DFT results

crystal, system, functional, remark, C_Q(¹⁷O) [MHz], asymmetry parameter of the nuclear quadrupole interaction
"InGaZnO4 (amorphous, low density, 5.24 g/cm³)", "O atom (bonded to 2 In and 1 Ga; 3.23 Å from the defect) at an O vacancy (charge 0; the missing O was bonded to 1 In and 2 Zn; nearest metals Zn at 1.6 Å, In at 1.8 Å, Zn at 2.1 Å, Zn at 3.8 Å and In at 4.0 Å)", DFT-r2SCAN, such values missed their lab check; a learned potential made the glass, 4.72, 0.29